Formula  Symmetry  Case  Method  Density of states within about 0.2 eV of the Fermi level [states/eV per atom]
RuTlOCl4  C2/m, no. 12  atomically thin sheet, thickness of 2 layers  r2SCAN+rVV10  0.390
Ti2Pt3Zn2  R-3m, no. 166  (0001) face, d_slab = 13.2 Å  optB88-vdW  0.490